## Si3N4, recoiling Si atom, β-Si3N4 structure, bonded to 4 N, 182-atom cell at 0 K, kicked about 3° off the line of one of its bonds, towards that neighbour, 3° from pointing at a bonded neighbour, 90° from the c axis, on a line that passes 0.1 Å from the N atom 1.7 Å ahead, one trajectory after a recoil of 22.6 eV
PBEsol on r2SCAN geometries results
remark: not checked against measurements
trajectory's peak potential energy above that of the defect-free crystal: 15.45 eV